First-principles data

When ErAl3(BO3)4 in R32 is calculated with DFT-r2SCAN, the electronic dielectric constant is 3.07, the ionic permittivity is 6.91, the n is 1.75, the birefringence is 0.073, the sub-gap reflectivity R is 0.075 and the α<sub>el</sub> is 17.4 Å³ per formula unit.

When FeTi2O2(PO4)2 in P21/c is calculated with r²SCAN+U and HSE06, the electronic dielectric constant is 3.69, the ionic permittivity is 7.97, the n is 1.92, the birefringence is 0.142, the sub-gap reflectivity R is 0.099 and the α<sub>el</sub> is 19.8 Å³ per formula unit.

We ran r²SCAN+U and HSE06 on Mg<sub>2</sub>FeF<sub>6</sub> (magnesium iron fluoride) in P4<sub>2</sub>/mnm and found that its electronic dielectric constant is 2.07, its ionic permittivity is 3.54, its n is 1.44, its birefringence is 0.016, its sub-gap reflectivity R is 0.032 and its α<sub>el</sub> is 6.37 Å³ per formula unit.

When CuS<sub>3</sub>O<sub>9</sub> in Cc is calculated with DFT-HSE06, the electronic dielectric constant is 2.59, the n is 1.61, the birefringence is 0.081, the sub-gap reflectivity R is 0.055 and the α<sub>el</sub> is 14.7 Å³ per formula unit.

We ran r²SCAN and r²SCAN+rVV10 on Bi<sub>2</sub>GeSe<sub>4</sub> in R-3m and found that its electronic dielectric constant is 19.0, its n is 4.36, its birefringence is 0.925, its sub-gap reflectivity R is 0.393, its α<sub>el</sub> is 38.7 Å³ per formula unit and its highest polar LO phonon frequency is 186 cm^-1.

We ran DFT-HSE06 on CaCu3O4 in Pm-3n and found that its electronic dielectric constant is 5.51, its n is 2.35, its birefringence is 0.000, its sub-gap reflectivity R is 0.162 and its α<sub>el</sub> is 12.2 Å³ per formula unit.

When LiBiPd<sub>2</sub>O<sub>4</sub> (lithium bismuth palladium oxide) in P4/nmm is calculated with DFT-HSE06, the electronic dielectric constant is 6.67, the n is 2.58, the birefringence is 0.125, the sub-gap reflectivity R is 0.195 and the α<sub>el</sub> is 16.2 Å³ per formula unit.

We ran DFT-HSE06 on P<sub>4</sub>ON<sub>6</sub> in Pnnm and found that its electronic dielectric constant is 3.29, its n is 1.81, its birefringence is 0.126, its sub-gap reflectivity R is 0.084 and its α<sub>el</sub> is 14.8 Å³ per formula unit.

When MgAl2Te3Se in P1 is calculated with DFT-HSE06, the electronic dielectric constant is 5.99, the n is 2.45, the birefringence is 0.048, the sub-gap reflectivity R is 0.176 and the α<sub>el</sub> is 31.8 Å³ per formula unit.

We ran DFT-HSE06 on ErScS3 in Pnma and found that its electronic dielectric constant is 6.69, its n is 2.59, its birefringence is 0.070, its sub-gap reflectivity R is 0.196 and its α<sub>el</sub> is 16.4 Å³ per formula unit.

When beta-strontium aluminate in P6<sub>3</sub> is calculated with DFT-HSE06, the electronic dielectric constant is 2.68, the n is 1.64, the birefringence is 0.010, the sub-gap reflectivity R is 0.058 and the α<sub>el</sub> is 8.23 Å³ per formula unit. Experimentally, SrAl2O4 (P21) has a refractive index of 1.649 (at 589 nm, least principal value).

When LaGeS<sub>3</sub> in P2<sub>1</sub>/c is calculated with DFT-HSE06, the electronic dielectric constant is 5.99, the n is 2.45, the birefringence is 0.046, the sub-gap reflectivity R is 0.176 and the α<sub>el</sub> is 18.0 Å³ per formula unit.